Computed values

monoclinic As2Se3, Bi substitutional on Se, on the 4e site with 2 As neighbours at a mean 2.45 Å, with the pure elements as reservoirs | HSE (remark: not checked against measurements) | midgap formation energy 1.11 eV | ground-state defect charge for E_F − E_V = E_g/2 0.00 e | formation energy at the VBM for charge state +3 0.36 eV | formation energy at the VBM for charge state +1 0.48 eV | formation energy at the VBM for charge state 0 1.11 eV | formation energy at the VBM for charge state -1 2.26 eV
hafnon (HfSiO4), Re substitutional on Hf, with the pure elements as reservoirs | rev-vdW-DF2 with HSE06 band edges (remark: not checked against measurements) | midgap formation energy 9.73 eV | ground-state defect charge for E_F − E_V = E_g/2 0.00 e
MgZn7Se8 (F-43m, No. 216), Ru substitutional on Zn, an ordered alloy, on the 4b site with 4 Se neighbours at a mean 2.47 Å, with the pure elements as reservoirs | rev-vdW-DF2 with HSE06 band edges (remark: not checked against measurements) | midgap formation energy 3.58 eV | ground-state defect charge for E_F − E_V = E_g/2 1 e
rhombohedral Bi2Se3 (R-3m), Ni on Bi's site, with the pure elements as reservoirs | r²SCAN+rVV10 with HSE06 band edges (remark: not checked against measurements) | midgap formation energy 1.15 eV | ground-state defect charge for E_F − E_V = E_g/2 -1 e
In4AsP3 (P-43m, No. 215), Ar at an interstitial site, an ordered alloy, with the pure elements as reservoirs | r²SCAN+rVV10 with HSE06 band edges (remark: a lower state may be missing; not checked against measurements) | midgap formation energy 3.49 eV | ground-state defect charge for E_F − E_V = E_g/2 0.00 e
InAlP2 (P-4m2, No. 115), H substitutional on P, with the pure elements as reservoirs | rev-vdW-DF2 with HSE06 band edges (remark: not checked against measurements) | midgap formation energy 2.49 eV | ground-state defect charge for E_F − E_V = E_g/2 0.00 e
α-quartz GeO2 (P3121, No. 152), Li substitutional on Ge, with the pure elements as reservoirs | rev-vdW-DF2 with HSE06 band edges (remark: not checked against measurements) | midgap formation energy 5.43 eV | ground-state defect charge for E_F − E_V = E_g/2 -1 e
Mg3CdTe4 (P-43m), interstitial Co, an ordered alloy, with the pure elements as reservoirs | HSE (remark: a lower state may be missing; a hybrid suits this metal reservoir poorly; not checked against measurements) | midgap formation energy 0.81 eV | ground-state defect charge for E_F − E_V = E_g/2 1 e | formation energy at the VBM for charge state +2 -1.27 eV | formation energy at the VBM for charge state +1 -0.56 eV | formation energy at the VBM for charge state -1 4.47 eV
t-HfO2, Ba substitutional on Hf, with the pure elements as reservoirs | rev-vdW-DF2 with HSE06 band edges (remark: not checked against measurements) | midgap formation energy 4.77 eV | ground-state defect charge for E_F − E_V = E_g/2 -2 e
zinc-blende GaSb (F-43m), Nb on Ga's site, with the pure elements as reservoirs | r²SCAN+rVV10 with HSE06 band edges (remark: an unsure finite-size correction; not checked against measurements) | midgap formation energy 2.10 eV | ground-state defect charge for E_F − E_V = E_g/2 0.00 e
Ga3AlP4 (P-43m), interstitial C, an ordered alloy, with the pure elements as reservoirs | rev-vdW-DF2 with HSE06 band edges (remark: a lower state may be missing; not checked against measurements) | midgap formation energy 4.58 eV | ground-state defect charge for E_F − E_V = E_g/2 0.00 e
InAl3P4 (P-43m, No. 215), Mg substitutional on In, an ordered alloy, with the pure elements as reservoirs | r²SCAN with HSE06 band edges (remark: not checked against measurements) | midgap formation energy -0.13 eV | ground-state defect charge for E_F − E_V = E_g/2 -1 e
InAl3As4 (P-43m), Ti on Al's site, an ordered alloy, with the pure elements as reservoirs | HSE (remark: a hybrid suits this metal reservoir poorly; not checked against measurements) | midgap formation energy 0.45 eV | ground-state defect charge for E_F − E_V = E_g/2 0.00 e | formation energy at the VBM for charge state +1 -0.06 eV | formation energy at the VBM for charge state 0 0.45 eV | formation energy at the VBM for charge state -1 2.04 eV
BiSbTe3 (P2/m, No. 10), Er substitutional on Sb, an ordered alloy, with the pure elements as reservoirs | rev-vdW-DF2 with HSE06 band edges (remark: an unsure finite-size correction; the guest's 4f shell is frozen; not checked against measurements) | midgap formation energy -2.89 eV | ground-state defect charge for E_F − E_V = E_g/2 0.00 e
MgZnO2 (Pmc21, No. 26), Mo substitutional on Mg, an ordered alloy, with the pure elements as reservoirs | HSE (remark: a hybrid suits this metal reservoir poorly; not checked against measurements) | midgap formation energy 2.44 eV | ground-state defect charge for E_F − E_V = E_g/2 2 e | formation energy at the VBM for charge state +4 -3.25 eV | formation energy at the VBM for charge state +3 -2.66 eV | formation energy at the VBM for charge state +2 -1.42 eV | formation energy at the VBM for charge state +1 2.22 eV
HfZrO4 (Cmmm, No. 65), Cd substitutional on Hf, with the pure elements as reservoirs | r²SCAN with HSE06 band edges (remark: not checked against measurements) | midgap formation energy 7.77 eV | ground-state defect charge for E_F − E_V = E_g/2 -2 e